DFT results

DFT-r2SCAN predicts that PdNiCaP2 (space group I-4m2) has a reflectivity at 450 nm of 40 %, a reflectivity at 550 nm of 42 %, a reflectivity at 633 nm of 41 % and a reflectivity at 650 nm of 40 %.